Calculated properties

With r2SCAN, we obtain for Mg₂CrGa₃ (Cmcm, orthorhombic) a shear modulus G of 42.1 GPa, a modulus of elasticity of 105 GPa, a Poisson's coefficient ν of 0.25, a ρ of 4.98 g/cc, a bulk modulus −V(∂P/∂V) of 69.2 GPa and a universal elastic anisotropy index of 0.90.

Calculations on K₅AuO₂I₂ (Pbam, orthorhombic) with r²SCAN+rVV10 yield a shear modulus G of 16.9 GPa, a modulus of elasticity of 41.9 GPa, a Poisson's coefficient ν of 0.24, a ρ of 4.15 g/cc, a bulk modulus −V(∂P/∂V) of 27.1 GPa and a universal elastic anisotropy index of 0.15.

Calculations on Ca2CuAl (R3m) with r²SCAN+rVV10 yield a shear modulus G of 11.4 GPa, a modulus of elasticity of 29.9 GPa, a Poisson's coefficient ν of 0.31, a ρ of 2.48 g/cc, a bulk modulus −V(∂P/∂V) of 24.0 GPa and a universal elastic anisotropy index of 1.4.

Calculations on C14H12O5 (P-1) with r²SCAN+rVV10 yield a shear modulus G of 6.9 GPa, a modulus of elasticity of 17.6 GPa, a Poisson's coefficient ν of 0.27, a ρ of 1.54 g/cc, a bulk modulus −V(∂P/∂V) of 12.0 GPa and a universal elastic anisotropy index of 3.9.

Calculations on Y3Rh2Cu (P-3m1) with r2SCAN yield a shear modulus G of 39.8 GPa, a modulus of elasticity of 106 GPa, a Poisson's coefficient ν of 0.33, a ρ of 7.35 g/cc, a bulk modulus −V(∂P/∂V) of 101 GPa and a universal elastic anisotropy index of 0.11.

With r2SCAN, we obtain for TaAl₁₂ (Im3̄, cubic) a shear modulus G of 28.1 GPa, a modulus of elasticity of 75.8 GPa, a Poisson's coefficient ν of 0.35, a ρ of 3.79 g/cc, a bulk modulus −V(∂P/∂V) of 83.4 GPa and a universal elastic anisotropy index of 0.28.

Calculations on ScPt₂Sn (P6₃/mmc, hexagonal) with r2SCAN yield a shear modulus G of 52.3 GPa, a modulus of elasticity of 141 GPa, a Poisson's coefficient ν of 0.35, a ρ of 12.3 g/cc, a bulk modulus −V(∂P/∂V) of 157 GPa and a universal elastic anisotropy index of 0.24.

With r2SCAN, we obtain for La2Pd4CuGa3 (P-4m2) a shear modulus G of 16.5 GPa, a modulus of elasticity of 47.1 GPa, a Poisson's coefficient ν of 0.43, a ρ of 8.39 g/cc, a bulk modulus −V(∂P/∂V) of 106 GPa and a universal elastic anisotropy index of 1.8.

Calculations on DyNi4B (P6/mmm) with r2SCAN yield a shear modulus G of 84.9 GPa, a modulus of elasticity of 220 GPa, a Poisson's coefficient ν of 0.29, a ρ of 9.36 g/cc, a bulk modulus −V(∂P/∂V) of 177 GPa and a universal elastic anisotropy index of 0.05.

Calculations on Sr2NiAs2 (C2/m) with r2SCAN yield a shear modulus G of 34.4 GPa, a modulus of elasticity of 85.8 GPa, a Poisson's coefficient ν of 0.25, a ρ of 5.21 g/cc, a bulk modulus −V(∂P/∂V) of 56.4 GPa and a universal elastic anisotropy index of 0.23.

With r²SCAN+U, we obtain for elpasolite Rb₂KCrF₆ a shear modulus G of 19.1 GPa, a modulus of elasticity of 49.9 GPa, a Poisson's coefficient ν of 0.31, a ρ of 3.65 g/cc, a bulk modulus −V(∂P/∂V) of 43.1 GPa and a universal elastic anisotropy index of 2.4.

Calculations on InGaO2 (R-3m) with r2SCAN yield a shear modulus G of 83.0 GPa, a modulus of elasticity of 211 GPa, a Poisson's coefficient ν of 0.27, a ρ of 7.12 g/cc, a bulk modulus −V(∂P/∂V) of 155 GPa and a universal elastic anisotropy index of 0.97.

Calculations on Sr₃Cu₂O₅ (Immm, orthorhombic) with r2SCAN yield a shear modulus G of 64.7 GPa, a modulus of elasticity of 163 GPa, a Poisson's coefficient ν of 0.26, a ρ of 5.59 g/cc, a bulk modulus −V(∂P/∂V) of 110 GPa and a universal elastic anisotropy index of 0.38.

Calculations on SrV10O15 (Cmce) with r²SCAN+U yield a shear modulus G of 84.9 GPa, a modulus of elasticity of 219 GPa, a Poisson's coefficient ν of 0.29, a ρ of 5.00 g/cc, a bulk modulus −V(∂P/∂V) of 172 GPa and a universal elastic anisotropy index of 0.15.

With r2SCAN, we obtain for Y4AuZn2Al (R-3m) a shear modulus G of 37.3 GPa, a modulus of elasticity of 95.5 GPa, a Poisson's coefficient ν of 0.28, a ρ of 6.41 g/cc, a bulk modulus −V(∂P/∂V) of 72.3 GPa and a universal elastic anisotropy index of 0.71.

With r2SCAN, we obtain for LaAlSn₂ (P4/mmm, tetragonal) a shear modulus G of 33.6 GPa, a modulus of elasticity of 85.1 GPa, a Poisson's coefficient ν of 0.27, a ρ of 6.49 g/cc, a bulk modulus −V(∂P/∂V) of 60.7 GPa and a universal elastic anisotropy index of 0.34.